DFT results

With HSE12s, we obtain for RbCuO (Cmcm, #63) a calculated bandgap of 2.59 eV.
With PBEsol, we obtain for Mn3ZnS2Te2 (Pm) (+3.6% shear strain between [001] and [010]) a highest Γ-point phonon frequency of the simulation cell of 337.8 1/cm, a maximum atom-resolved spin moment of 4.010 μ_B, a strain energy of 0.632 meV per atom and a shear stress τ of 0.254 GPa.
Calculations on Ba2TiS2Se2 (I4/mmm) with r2SCAN yield a ΔEf of -2.06 eV per atom.
Calculations on HfSeTe (P3m1, #156) (at 4.5 GPa) with r2SCAN+rVV10 yield an a-axis length of 3.763 Å, a lattice constant c of 6.154 Å, a volumetric mass density of 8.471 g/cm^3, a mean distance to the closest neighbouring atom of 2.706 Å, a distance from hafnium to the closest atom in its first coordination shell of 2.636 Å and a distance from Hf to its farthest first-shell neighbor of 2.846 Å.